First-principles data

| Crystal | Symmetry | Case | Theory | Remark | Result |
|---|---|---|---|---|---|
| amorphous Al2O3 with 7.2 OH per nm² | - | reaction O-H* + InCp → O-In* + CpH (InCp = (cyclopentadienyl)indium), 1.11 nm² cell, gas at 10 Pa | transition-state theory on HSE06-D3(BJ)//r²SCAN+rVV10 | r2SCAN+rVV10 missed its lab check on sticking probabilities; one patch of a glass that a learned potential made; the slab has a lower form | log k_b (base 10, backward reaction, s⁻¹) at 250 °C 6.5; log10 of the reaction probability per surface collision at 250 °C -2.0 |
| InGaZnO₄ (space group R3m) doped with 3.1×10²¹ cm⁻³ Ti on 25% of the Ga sites | - | host crystal with unmixed Ga and Zn layers at its undoped r2SCAN lattice constants, regularly spaced neutral dopants, without spin-orbit effects | LAK on r²SCAN geometries | not checked against measurements; dopant states pin the Fermi level, so the carrier count is an estimate | band velocity relative to the undoped band's (corrected for the array's band folding, conduction band, at the level that 0.5 electrons per dopant would reach) 0.88; spectral weight kept by the unfolded band (conduction band, at the level that 0.5 electrons per dopant would reach) 82 %; share of the band on Ti (conduction band, at the level that 0.5 electrons per dopant would reach) 11 %; share of the band on the replaced atom before doping (conduction band, at the level that 0.5 electrons per dopant would reach) 4.6 % |
| indium(III) phosphide | F-43m | shifted (110) antiphase boundary, with an in-plane translation away from the ideal structure | DFT-r2SCAN | not checked against measurements | planar fault energy 585 mJ/m² |
| the gas-phase dissociative ionization e⁻ + GeH(OMe)3 → Ge(OMe)3⁺ + H + 2 e⁻ | - | - | B2GP-PLYP-D3(BJ)//ωB97X-D3(BJ) | not checked against measurements | thermodynamic threshold energy at 0 K 10.40 eV |
| Si(111) with every top Si atom bearing a single H | - | etch step (*Si)SiI3 + H(g) → *Si• + SiHI3(g) (H• breaking the last Si-Si back bond), 1.15 nm² slab cell | r²SCAN+rVV10 | not checked against measurements | reactant adsorption energy before reaction (negative means binding) -0.09 eV; energy of reaction between the separated reactants and the separated products -0.89 eV; final-state energy before desorption, relative to the separated reactants -1.30 eV; E_des of the gaseous product 0.41 eV |
| methylated amorphous SiO₂ with 2.8 × 10¹⁴ Si-CH₃/cm² and 1.4 × 10¹⁴ OH/cm² (SiOCH model) | - | reaction O-H* + Ru(acac)3 → O-Ru(acac)2* + Hacac (Ru(acac)3 = tris(acetylacetonato)ruthenium) at a full inhibitor layer of (dimethylamino)trimethylsilane (bound by SiMe3(NMe2) + H* → SiC3H9* + C2H7N; 0.7 per nm²), in-plane cell area 1.45 nm² | r²SCAN+rVV10 | not checked against measurements; one patch of a glass that a learned potential made; the slab may have a lower form | reaction energy with the products still adsorbed, referenced to the separated reactants 0.61 eV |
| amorphous phase of Si₂N₂O | - | reaction Si-N + HBr → Si-Br + H-N of one molecule with one Si-N bond, one site picked for a low product, d(Si–N) = 1.87 Å, CN(attacked Si) = 1 O + 3 N, CN(leaving N) = 3 Si, ∠Si–N–Si = 89° and 153° to this bond | transition-state theory on r²SCAN+rVV10 | not checked against measurements; a learned potential made the glass; no tunnelling or back reaction | log10 of the pre-exponential factor in s⁻¹ at 25 °C, including the zero-point contribution 13.9; log₁₀ of the elementary-step rate constant in s⁻¹ once the molecule has reached the bond, at 400 °C 3.5; log₁₀ of the pseudo-first-order rate constant per bond in s⁻¹, in equilibrium with gas at 1 bar and 400 °C -8.0; log10 of the pre-exponential factor in s⁻¹ at 400 °C, including the zero-point contribution 13.3; log₁₀ of the elementary-step rate constant in s⁻¹ once the molecule has reached the bond, at 900 °C 7.5; log₁₀ of the pseudo-first-order rate constant per bond in s⁻¹, in equilibrium with gas at 1 bar and 900 °C -2.3 |
| 4H-silicon carbide | - | Cu in an interstitial position, 4H host, orientation-averaged, defect in the +1 charge state, scattering by free electrons and holes omitted | r²SCAN + T-matrix and Boltzmann transport | this method missed its lab check on dopants that give free carriers; the defect's scattering is probably a little low; rough, as it's largely extrapolated to long waves | 300 K lattice thermal conductivity at a defect density of 1E21 cm-3 69.8 W/mK |
| SeI₃ + I⁻ channel of DEA to gaseous SeI₄ | - | - | r²SCAN-D4//ωB97X-D3(BJ) | not checked against measurements | thermodynamic threshold energy at 0 K -2.42 eV |
| unsupported (10-10) nanosheet of 4 cation layers taken from the wurtzite polymorph of GaN (P6_3mc) | - | uncovered surfaces | r²SCAN+rVV10 | not checked against measurements | average bond length d_avg in cation layer 1 from the surface (mean of both sides of the slab) 1.901 Å; average bond length d_avg in cation layer 2 from the surface (mean of both sides of the slab) 1.949 Å |
| reaction HCl + Nb(O)(OH)₂(ONb(O)(OH)₂) → Nb(O)Cl(OH)₂ + Nb(O)(OH)₃ in aqueous solution | - | 1 molar in pure water, molecules treated as undissociated, explicit solvent omitted | DLPNO-CCSD(T)/CBS//B3LYP-D4 plus ωB97M-V/SMD solvation | checked against only a few measurements | free-energy change ΔG from reactants to products at 25 °C -12.5 kJ mol⁻¹ |
| AlCl3 adsorbed on bare AlN(10-10) | - | coverage 1.08 per nm², intact | ωB97M-V//r²SCAN+rVV10 | not checked against measurements; at best metastable, as a reacted form is lower in r2SCAN+rVV10 | adsorption energy with respect to 1/2 Al₂Cl₆(g) -3.72 eV |
| an isolated pair of neutral Sc and Tl atoms | - | lowest electronic state found, classical scattering by the repulsive part of the potential, by centre-of-mass energy | scalar-relativistic ωB97M-V | not checked against measurements | momentum-transfer cross section at 100 eV 4.86 Å²; momentum-transfer cross section at 300 eV 2.95 Å²; momentum-transfer cross section at 1000 eV 1.60 Å²; momentum-transfer cross section at 3000 eV 0.847 Å² |
| h-BN-like Al₀.₆₇Sc₀.₃₃N with 8.33% La substitution on the cation sublattice, layers constrained to be planar | - | film constrained in plane to the (0001) net of the wurtzite phase, equibiaxial strain +1%, alloy modeled by one Al₂₈Sc₁₆La₄N₄₈ SQS | r²SCAN+rVV10 | - | average Bader charge per Al atom 2.50 e; average Bader charge per Sc atom 1.86 e; average Bader charge per La atom 1.74 e; average Bader charge per N atom -2.22 e |
| the gas-phase ligand exchange Al(CH3CH(CH3)O)(CH3)2 + AlCl3 → Al(CH3CH(CH3)O)(CH3)Cl + Al(CH3)Cl2 | - | - | PBE0-D3(BJ)//ωB97X-D3(BJ) | not checked against measurements | ΔH_rxn at 298 K -30.5 kJ mol⁻¹ |
| H interstitial in amorphous In-Ga-Zn-O (In:Ga:Zn = 2:1:2) | - | avg. over sites | DFT-HSE06 | a learned potential made the glass; not checked against measurements; some of its traps are shallow in r2SCAN, and may ionise in a larger cell | E_rel of OH next to two trapped electrons (charge -1, hydride taken as zero) -0.50 eV |
| an isolated pair of neutral Sn and Cs atoms | - | lowest electronic state found | scalar-relativistic r²SCAN | - | splitting between the two lowest-energy electron configurations found (R = 0.35 Å) 0.21 eV; splitting between the two lowest-energy electron configurations found (R = 0.4 Å) 0.18 eV; splitting between the two lowest-energy electron configurations found (R = 0.6 Å) 0.43 eV; splitting between the two lowest-energy electron configurations found (R = 0.7 Å) 0.12 eV; splitting between the two lowest-energy electron configurations found (R = 0.8 Å) 0.06 eV; splitting between the two lowest-energy electron configurations found (R = 0.9 Å) 0.38 eV |
| reaction Co(CO)₃(NO)(g) → Co(CO)₂(NO)(g) + CO(g) | - | - | PBE0-D3(BJ)//ωB97X-D3(BJ) | not checked against measurements | bond dissociation energy D_0 1.45 eV |
| SiHCl₃ adsorbed on Ir(111)-(2×2)-O with 0.25 ML O in fcc hollows | - | adsorbed without dissociation, 0.98/nm² | r²SCAN+rVV10 | partly dissociated, with a bond stretched by over 18%; at best metastable, as a reacted form is lower in r2SCAN+rVV10 | Q_Bader(adsorbate), net 0.30 e; Δφ upon adsorption 0.12 eV |
| amorphous HfAl2O5 | - | reaction Al-O + NH3 → Al-NH2 + H-O of one molecule with one Al-O bond, at one 1.79 Å bond picked as typical, with the attacked Al bonded to 4 O, and the leaving O to 1 Al and 2 Hf at angles of 120° and 128° to the bond | PBE0-D3(BJ) on r²SCAN+rVV10 geometries | a learned potential made the glass | calculated gamma-point energy gap of the simulation cell before exposure to the molecule 6.43 eV; calculated zone-center band gap of the supercell with the intact molecule next to the reaction site 6.38 eV |
| gaseous InHEt | - | name: ethylhydridoindium | ωB97M-V without VV10//ωB97X-D3(BJ) | - | net dipole moment 0.79 D |
| bare (001) surface of C54-TiSi₂ | - | surface Ti atom (bonded to 7 Si, and to F of the adsorbate; 0.2 Å above the adsorbate-free surface's top heavy atom; one of 2 alike) beside reacted XeF2 (split into Xe (on Ti) and 2 × F (on Ti)), areal coverage of 0.64 per square nanometer | r²SCAN ΔSCF on r²SCAN+rVV10 geometries | its lab check passed, but had no case like this; the thin slab distorts; the surface is metastable, as it has a lower form; its calibration, in a metal, may not carry over; other products may be lower | E_B(Ti 2p3/2) (E_F = 0, calibrated to one experimental line) 454.49 eV |
| bare amorphous InGaZnO4 | - | surface Zn atom (bonded to 3 O, and to N of the adsorbate; 1.4 Å below the adsorbate-free surface's top heavy atom) beside intact adsorbed Ta(NMe2)5, coverage 0.86 per nm² | r²SCAN ΔSCF on r²SCAN+rVV10 geometries | its lab check passed, but had no case like this; one small patch, and a learned potential made the glass; partly dissociated, with a bond stretched by over 18%; its calibration, in a metal, may not carry over; at best metastable, as a reacted form is lower; a bond of the surface opens | Zn 2p3/2 core-level binding energy (CLBE, from the surface's pre-adsorption vacuum level, aligned to one measured peak) 1026.86 eV |
| HCOOH on an otherwise clean Mo(110) surface | - | adsorbed without dissociation, 0.89/nm² | r²SCAN+rVV10 | - | surface distortion energy 0.24 eV; ΔE_def of the adsorbate 3.39 eV; interaction energy of the deformed adsorbate and surface -5.56 eV; non-local van der Waals contribution to the adsorption energy -0.32 eV; adsorption ΔZPE 0.00 eV; highest normal-mode wavenumber of the adsorbate in the harmonic approximation 3634 cm⁻¹ |